Computed values

one W atom on free-standing pristine monolayer 1H-WSe2, at 6% biaxial tension | rev-vdW-DF2 on r²SCAN+rVV10 geometries (remark: not checked against measurements; a trap on the path costs more to leave) | penetration barrier through the sheet from the landing site 1.24 eV
one Si atom on free-standing graphene with a divacancy | HSE06-D3(BJ) on r²SCAN+rVV10 geometries (remark: r2SCAN+rVV10 missed the one such barrier measured; a trap on the path costs more to leave; only between two bound sites, not for getting free; partly strain, at r2SCAN+rVV10's lattice constant) | penetration barrier through the sheet from the landing site 0.40 eV
one Pt atom on free-standing single-layer h-BN with one missing B atom, under 6% biaxial tensile strain | rev-vdW-DF2 on r²SCAN+rVV10 geometries (remark: not checked against measurements; leaving the opening costs more) | penetration barrier through the sheet from the landing site 0.42 eV
single Ta adatom on a free-standing pristine 1T-PtSe2 monolayer | HSE06+rVV10 on r²SCAN+rVV10 geometries (remark: not checked against measurements) | penetration barrier through the sheet from the landing site 1.35 eV
single Mo atom on freestanding 1T-SnS2 monolayer with one S vacancy in the top S layer | rev-vdW-DF2 on r²SCAN+rVV10 geometries (remark: not checked against measurements; from below, a trap on the path costs more to leave; the highest hop lies on one face, not in the crossing) | through-sheet diffusion barrier from above, starting at the landing site 1.31 eV | penetration barrier from below, relative to the landing site 1.80 eV
Mn/h-BN free-standing monolayer with a pentagon-heptagon grain boundary, tilt angle 21.8°, homoelemental N-N bonds (one Mn atom) | RPBE on r²SCAN+rVV10 geometries (remark: not checked against measurements; a trap on the path costs more to leave; from below, a trap on the path costs more to leave) | through-sheet diffusion barrier from above, starting at the landing site 1.07 eV | penetration barrier from below, relative to the landing site 1.12 eV
lone Ru atom on free-standing trigonal-prismatic (1H) monolayer MoS2 with two O replacing the stacked S pair of one column | RPBE on r²SCAN+rVV10 geometries (remark: not checked against measurements; assumes that the spin changes freely) | penetration barrier through the sheet from the landing site 2.79 eV
one Cr atom on free-standing pristine monolayer GaSe | RPBE on r²SCAN+rVV10 geometries (remark: not checked against measurements; a trap on the path costs more to leave) | penetration barrier through the sheet from the landing site 0.65 eV